Simulation summary

AlSc [#221], site-exchange disorder, chemical long-range order 0.00 (1 ordered, 0 random), spin-polarized from a ferromagnetic start; LDA on PBEsol geometries (remark: the lattice partly rebuilt itself on relaxing; a cell changed shape, which a film might not allow; relaxed without spin); mean size of an atom's magnetic moment 0.00 μB; largest size of an atom's magnetic moment 0.00 μB
Co [P63/mmc], randomly placed interstitial O atoms, 3.1 per 100 lattice sites, begun with parallel moments; LDA on PBEsol geometries; mean size of an atom's magnetic moment 1.47 μB; largest size of an atom's magnetic moment 1.64 μB
Ni3Si [Pm-3m], randomly placed Ni atoms on Si sites, 5.8 per 100 lattice sites, or 23% of the Si sites, begun with parallel moments; LDA on PBEsol geometries; mean size of an atom's magnetic moment 0.08 μB; largest size of an atom's magnetic moment 0.35 μB